## monoclinic Al1 Ga1 O1 S5 Sc2 (Cm, No. 8)
PBEsol results
crystallographic density D_x: 3.315 g/cm^3
mean nearest-neighbor separation: 2.244 angstrom
a: 14.77 angstrom
length of lattice vector b: 3.502 angstrom
c-axis lattice parameter: 7.306 angstrom
conventional unit cell angle β: 105.8 deg

## ZrTiN2 (R-3m)
r2SCAN results
crystallographic density D_x: 6.413 g/cm^3
mean nearest-neighbor separation: 2.189 angstrom
a: 3.132 angstrom
c-axis lattice parameter: 15.28 angstrom
smallest separation between any titanium atom and another atom: 2.165 angstrom

## hcp molybdenum
LDA results
crystallographic density D_x: 10.37 g/cm^3
mean nearest-neighbor separation: 2.722 angstrom
a: 2.722 angstrom
c-axis lattice parameter: 4.791 angstrom
smallest separation between any molybdenum atom and another atom: 2.722 angstrom
measured: Mo (bcc, Im-3m): density 10.22 g/cm³ (293 K)

## anatase titanium(IV) oxide (I41/amd, No. 141)
PBE results
crystallographic density D_x: 3.773 g/cm^3
mean nearest-neighbor separation: 1.949 angstrom
a: 3.806 angstrom
c-axis lattice parameter: 9.705 angstrom
smallest separation between any titanium atom and another atom: 1.949 angstrom
measured: density 3.895 g/cm³ (anatase, from unit cell), a = 3.79, c = 9.51 Å (anatase)

## Ta5W5N12 (P321)
PBEsol results
crystallographic density D_x: 14.19 g/cm^3
mean nearest-neighbor separation: 2.102 angstrom
a: 5.048 angstrom
c-axis lattice parameter: 10.56 angstrom
average nearest-neighbor distance at the 6-coordinate W site: 2.127 angstrom

## GdYO3 (P3m1)
LDA results
crystallographic density D_x: 7.404 g/cm^3
mean nearest-neighbor separation: 2.261 angstrom
a: 3.647 angstrom
c-axis lattice parameter: 5.729 angstrom
average nearest-neighbor distance at the 7-coordinate Gd site: 2.362 angstrom

## tetragonal As2 Cu3 Pd1 (P-4m2, No. 115)
LDA results
crystallographic density D_x: 8.863 g/cm^3
mean nearest-neighbor separation: 2.435 angstrom
a: 3.765 angstrom
c-axis lattice parameter: 5.907 angstrom
average nearest-neighbor distance at the 12-coordinate Pd site: 2.609 angstrom

## hexagonal nickel monoaluminide (P-6m2, No. 187)
PBEsol results
crystallographic density D_x: 5.840 g/cm^3
mean nearest-neighbor separation: 2.460 angstrom
a: 2.729 angstrom
c-axis lattice parameter: 3.778 angstrom
average nearest-neighbor distance at the 12-coordinate Ni site: 2.594 angstrom
measured: NiAl (B2, Pm-3m): density 5.98 g/cm³